Simulation summary

amorphous In-Ga-Zn oxide (In:Ga:Zn = 2:1:2), O atom (bonded to 1 In and 2 Ga; 2.92 Å from the defect) at an O vacancy (charge +2; the missing O was bonded to 2 In and 1 Zn; nearest metals In at 2.2 Å, In at 2.3 Å, Zn at 2.5 Å, Zn at 2.9 Å and Ga at 3.5 Å)
functional: HSE06 on r2SCAN geometries
remark: such values missed their lab check; a learned potential made the glass
¹⁷O C_Q: 5.33 MHz